Task: estimate the DFT-r2SCAN result for the (112) surface of ReSiB (space group I4mm).
Answer: surface formation energy 2.58 J m⁻²

Q: What does DFT-r2SCAN give for the (3 3 1) face of iridium silicide (IrSi2) (space group #225)?
A: The surface formation energy is 1.39 J m⁻².

Task: estimate the DFT-r2SCAN result for niobium oxide (Nb10O23) (space group #12).
Answer: mass per unit volume 4.74 g/cm³, energy relative to the most stable decomposition products 8 meV per atom, cohesive energy of the solid 6.78 eV atom⁻¹ and DOS(E_F) 0.15 per eV per atom

Q: What does r2SCAN+rVV10 give for calcium bismuth sulfide (Ca6Bi2S9) (space group #63)?
A: The enthalpy of formation is -1.86 eV atom⁻¹.

Task: estimate the r2SCAN+rVV10 result for TlSbO2 (space group #9).
Answer: bulk modulus B 21 GPa

Q: What does DFT-r2SCAN give for calcium terbium palladium phosphide (CaTbPd2P2) (space group #194)?
A: The enthalpy of formation is -1.28 eV atom⁻¹.

Task: estimate the DFT-HSE06 result for potassium lutetium telluride (KLuTe2) (space group #166).
Answer: net magnetization 0.00 μ_B/atom

Q: What does DFT-r2SCAN give for the (-131) surface of Dy14In2O23(O2) (space group P1)?
A: The surface formation energy is 1.07 J m⁻².

Q: What does DFT-r2SCAN give for rhodium palladium zinc telluride (Rh4Pd4Zn6Te) (space group #99)?
A: The cell volume per atom is 14.7 Å³ per atom.

Task: estimate the DFT-r2SCAN result for BaCaLa6Sc4Mg4Ge8H6 (space group #99).
Answer: shear modulus of elasticity 43 GPa and Young modulus 104 GPa

Task: estimate the the study of a defect (r2SCAN, against HSE06's band edges) result for hydrogen in an interstitial position in YCu2ScTe2Se2 (space group #156).
Answer: ΔH_f of the defect at E_F = E_VBM + E_g/2 in its most favorable growth limit 1.24 eV

Task: estimate the DFT (LDA) result for tantalum zinc silicide (Ta3ZnSi5) (space group #5).
Answer: cell volume per atom 14.3 Å³ per atom

Task: estimate the r2SCAN+rVV10 result for Na4Lu3In(P2S6)4 (space group R3).
Answer: net magnetization 0.00 μ_B/atom

Task: estimate the r2SCAN+U result for Ni8CrGe7Te8O48 (space group #5) (remark: the magnetic order is undecided).
Answer: largest atom-resolved magnetic moment 1.75 μB and ferromagnetic stabilization energy relative to the lowest competing magnetic order -7 meV per magnetic atom

Q: What does r2SCAN+U give for calcium copper nickel oxide (Ca7Cu8NiO16) (space group #38)?
A: The largest atom-resolved magnetic moment is 1.68 μB, the saturation magnetisation μ_0M_s is 0.00 T and the ferromagnetic stabilization energy relative to the lowest competing magnetic order is -5 meV per magnetic atom.

Q: What does r2SCAN+U give for the (1 0 1) face of aluminum tungsten oxide (AlWO4) (space group #14)?
A: The surface formation energy is 1.42 J m⁻².